- amorphous InGaZnO4, Zn atom (with a share of the trapped electrons; neighbours O at 1.99, 2.02, 2.04 and 2.19 Å; nearest metal In at 2.73 Å; 2.15 Å from the defect) at an O vacancy (charge 0; the missing O was bonded to 2 In, 1 Ga and 1 Zn; nearest metals In at 2.1 Å, Zn at 2.2 Å, In at 2.3 Å, Ga at 2.4 Å and Zn at 3.3 Å): HSE06 ΔSCF on r2SCAN geometries (remark: not checked against measurements; a learned potential made the glass) Zn 2p core-level shift (CLS) from the mean Zn binding energy in the pristine film -0.37 eV